crystal  case  method  remark  net s spin on the atom (in its PAW sphere) [electrons]  net p spin on the atom (in its PAW sphere) [electrons]
amorphous InGaZnO4 of low density (5.53 g/cm³)  O atom (neighbours In at 2.06 Å (which has 6 O), In at 2.12 Å (5 O), In at 2.13 Å (6 O); 3.21 Å from the defect) at an O vacancy (charge +1; the missing O was bonded to 3 In and 1 Ga; nearest metals In at 1.7 Å, Ga at 2.0 Å, In at 2.5 Å, In at 2.5 Å and Zn at 3.3 Å)  HSE06 on r2SCAN geometries  a learned potential made the glass; this form is never the stable one in HSE06  0.005  0.049